Computed values

At the GGA-PBE level, wurtzite GaAs (P63mc) shows an effective mass of electrons of 0.03 m_0. Measurements on GaAs (phase not stated) find an electron mass of 0.067 m_e (Γ minimum).

At the DFT-LDA level, defect chalcopyrite CdAl2Te4 (I-4) (+3% biaxial strain in the (001) plane, other dimensions held) shows an effective mass of electrons of 0.16 m_0.

At the RPBE level, SrSc2TiO6 (R3) (remark: doubtful) shows an effective mass of electrons of 7.00 m_0.

At the rev-vdW-DF2 level, orthorhombic Ba2BiTaO6 (Pmm2) shows an effective mass of electrons of 1.25 m_0.

At the GGA-PBE level, alpha-NaAlO2 (R-3m) (+1% uniaxial strain along [1-100], other dimensions held) shows an effective mass of electrons of 0.38 m_0.

According to r²SCAN, trigonal W2SeTe3 (P-3m1) has an effective mass of electrons of 0.53 m_0.

At the GGA-PBE level, NaNS2 (Imm2) shows an effective mass of electrons of 1.71 m_0.

At the GGA-PBEsol level, trigonal ScAlN2 (P3m1) (-3.6% uniaxial strain along [11-20]) (remark: doubtful) shows an effective mass of electrons of 0.81 m_0.